Computed values

## PaSb2 (P4/nmm)
r²SCAN+rVV10 results
magnetic moment: 0.0 μB/atom

## β-MoSi2 (P6222), Mo 3d5/2 core level
HSE06 results
binding energy from the valence band top: 226.77 eV

## Sr2Cu2S3 (C2/m)
r²SCAN with spin–orbit coupling results
remark: The undoped crystal's own electrons and holes change the coefficient by 10 μV/K or more up to 10¹⁸ per cm³ at 900 K, and the second set's often at heavier doping and lower temperature too. Those values hang on the gap, and on giving electrons and holes the same relaxation time. r2SCAN usually makes a gap too narrow. HSE06 gives these bands a gap of 1.84 eV
undoped carriers of each sign (600 K): 6.1e+15 per cm³
undoped carriers of each sign (900 K): 3.4e+17 per cm³

## TaMnCoGa (F-43m), at 600 K
r2SCAN results
cubic forces at classical thermal displacements percent of harmonic: 14
four phonon percent of heat carrying phonons scattering: 8
tunnelling percent of conductivity: 1

## MnAl2TiO6 (R3), at a temperature of 300 K
r²SCAN+U results
cubic forces at classical thermal displacements percent of harmonic: 13
four phonon percent of heat carrying phonons scattering: 4
tunnelling percent of conductivity: 5

## CuP2 (P21/c)
r2SCAN results
rms displacement along one axis at 298 K (Cu): 0.101 Å
rms displacement along one axis at 298 K (P): 0.075 Å

## MgZrPd2Sb2 (I-42d)
r2SCAN results
mean electronic permittivity: 19.03

## Ca2LuNbO6 (P2_1/c), at a temperature of 300 K
r2SCAN results
frequency below which heat is carried (50%): 59 cm-1
frequency below which heat is carried (90%): 218 cm-1

## Y5Ru2O12 (C2/m), at a temperature of 300 K
r2SCAN results
lattice thermal conductivity within one 100 nm grain (a): 5.2 W/(m K)
lattice thermal conductivity within one 100 nm grain (b): 8.3 W/(m K)
lattice thermal conductivity within one 100 nm grain (c): 4.5 W/(m K)

## BaMgMnS3 (Cmcm)
r2SCAN results
mean on site force constant (Ba): 64 N/m
mean on site force constant (Mg): 61 N/m
mean on site force constant (Mn): 137 N/m
mean on site force constant (S): 99 N/m

## Ga3AsSe3 (Cm), at a temperature of 300 K
r²SCAN+rVV10 results
lattice thermal conductivity within one 100 nm grain (a): 3.5 W/(m K)
lattice thermal conductivity within one 100 nm grain (b): 7.8 W/(m K)
lattice thermal conductivity within one 100 nm grain (c): 3.4 W/(m K)

## K3BiS3 (P213)
HSE06 results
electronic permittivity: 3.95
refractive index: 1.99
birefringence: 0.000
reflectance below the gap: 0.109
electronic polarisability: 24.3 Å³ per formula unit